Computed values

Formula; Symmetry; Method; Remark; Bulk modulus K [GPa]
HfNi₂Ru₂Ti₂Zr; P4̄m2; r2SCAN; -; 182
AgLi₃Ni₄Sc₈; I4/mmm; PET-OMat-S (machine-learned potential); -; 60
Ti2Rh4Ni2B; I4/mmm; r2SCAN; -; 237
GeO₈SiZr₂; I4̄m2; SevenNet-l3i5+D3(BJ) (machine-learned potential); -; 207
Ga₄HfTi₅; P4/m; PET-OMat-S (machine-learned potential); -; 116
Hg₃Mg₄S₆Se; R3m; PET-OMat-S (machine-learned potential); -; 51
Ga₂LiSc₄Zn; P4/mmm; SevenNet-0 (machine-learned potential); -; 71
CdSeTe₄Zn₄; Cm; Stillinger-Weber (force field); -; 54
Pt3Cu5; Cmmm; PBEsol; -; 213
Cd₂Cu₂MgO₅; Cm; PET-OMat-S (machine-learned potential); not the ground state; 100
Co₃Cu₂Pt₂; C2/m; EAM (force field); -; 179
Mo₃Pt₅; Cmmm; PBEsol; -; 293
Al₂C₂Cr₃Mo; P3m1; HSE06; -; 219
BaYAlO4; I4mm; r2SCAN; -; 127
GeRu₂; P6̄2m; MACE-MPA-0 (machine-learned potential); -; 227
Cu₂IrMn₃Si₆; C2/m; PBEsol; -; 214